Simulation summary

MgRh4In3 (Cmmm), on the lattice of MgRh4Al3 by vdW-DF2 -> density of states within about 0.2 eV of the Fermi level 0.156 states/eV per atom
LiYbSn (P-6m2) by r²SCAN-L -> density of states within about 0.2 eV of the Fermi level 0.411 states/eV per atom